calcium gold silver nitride (Ca4AuAgN2) [Amm2], (010)-oriented surface, 5.3 Å film by DFT-LDA (remark: doubtful: it includes the strain energy of another functional's geometry) -> E_surf 1.5 J m⁻²
nickel zirconium phosphide (NiZrP2) [P4/nmm], (100)-oriented surface, 3.6 Å film by DFT (PBEsol) -> E_surf 1.7 J m⁻²
SrNiGa3 intermetallic [I4mm], (100)-oriented surface, 4.3 Å film by HSE12s (remark: doubtful: it includes the strain energy of another functional's geometry) -> E_surf 1.0 J m⁻²
zirconium aluminum nitride (Zr2AlN) [R-3m], (11-20)-oriented surface, 8.0 Å film by PET-OMAD-S (machine-learned potential) -> E_surf 2.0 J m⁻²